[Boltzmann equation in r²SCAN] NaAlSeS (space group Pna21), temperature: 300: mean lattice thermal conductivity in r2SCAN at 300 K = 1.99 W/(m K), lattice thermal conductivity in its worst direction at 300 K by the Boltzmann equation in r2SCAN = 1.74 W/(m K), ratio of the best direction's lattice thermal conductivity to the worst's at 300 K by the Boltzmann equation in r2SCAN = 1.42, mean width of the phonons, as a share of their frequency, at 300 K by the Boltzmann equation in r2SCAN = 3.8 %, share of the lattice thermal conductivity that is tunnelling between modes at 300 K by the Boltzmann equation in r2SCAN = 11 %
[r2SCAN meta-GGA] Cs2SbF7 (space group Fm-3m), gap: own, wavelength: 589, thickness: 500: computed height of the onset of absorption above the band gap = 0.06 eV, computed Kane energy of the transition across the least direct gap = 0.66 eV, spread of the onset of absorption between polarisations = 0.00 eV, absorption coefficient at 589 nm = 13.64 per μm, limiting solar efficiency of a film 500 nm thick = 18.3 %, refractive index at 589 nm = 0.10